First-principles data

Within r2SCAN, Zr3SiO8 (space group I-42m) is found to have a high-frequency dielectric constant ε_∞ (r2SCAN) of 4.62.
Within r2SCAN+D4, AsTe2O6F (space group Pmn2_1, #31) is found to have a calculated bandgap of 3.7 eV.